DFT results

| Compound | System | Functional | Remark | Result |
|---|---|---|---|---|
| OH-terminated α-cristobalite SiO₂(101) with 4.9 OH nm⁻² as single silanols | reaction O-SiH2(NEt2)* + NH3 → O-SiH(NH2)(NEt2)* + H2 (co-reactant's ligand exchange; following O-H* + SiH2(NEt2)2 → O-SiH2(NEt2)* + HNEt2; the grafted Si is bonded to one O of the surface), A_cell = 1.63 nm² | rev-vdW-DF2//r2SCAN+rVV10 | r2SCAN+rVV10 missed its lab check on barriers; a higher saddle may lie on the way | Ea (from the adsorbed state) 1.35 eV; TS energy relative to isolated reactants 0.69 eV; reverse activation energy relative to the adsorbed products 1.40 eV |
| Ge(111), with one H on each top Ge atom | etch step (*Ge)SiF3 + HF(g) + H2O(g) → *GeH + H2O(g) + SiF4(g) (HF breaking the last Si-Ge back bond, with H2O as the proton's relay), 1.25 nm² cell | HSE06-D3(BJ)//r2SCAN+rVV10 | r2SCAN+rVV10 missed its lab check on barriers; other bonds change too | energy barrier from the adsorbed reactants to the transition state 1.26 eV; TS energy relative to isolated reactants 0.51 eV; reverse activation energy relative to the adsorbed products 1.82 eV |